crystal & case & functional & remark & result \\
\hline
a free-standing (-111) film of 6 cation layers cut from monoclinic (P21/c) ZrO2 & with 2 H2O taken up on each face, doped with 1 Ge for Zr per 44 Å² cell, dopants in the second cation layer & r2SCAN on r2SCAN+rVV10 geometries & not checked against measurements & Ge solution energy with rutile GeO$_2$ as reactant and monoclinic ZrO$_2$ as product 0.977 eV per Ge \\
substrate-free ultrathin film of anatase-type TiO$_2$ (parent space group I41/amd, (101) orientation, 6 cation layers) & 2×1 cell, bare, doped with 1 Ge for Ti per 39 Å² cell, dopants in the middle layers & one-shot HSE06 on r2SCAN+rVV10 orbitals and geometries & not checked against measurements & solution energy (taking up rutile GeO2 and giving off rutile TiO2) 0.394 eV per Ge \\
unsupported (110) slab of rutile SnO$_2$ (space group P42/mnm) containing 6 cation layers & 2×1 cell, bare, doped with 1 Ge for Sn per 43 Å² cell, dopants in the second cation layer & LDA on r2SCAN+rVV10 geometries & not checked against measurements & solution energy (taking up rutile GeO2 and giving off rutile SnO2) 0.580 eV per Ge; doping-induced shift of the dopant-side vacuum level relative to the far-side vacuum level 0.07 eV \\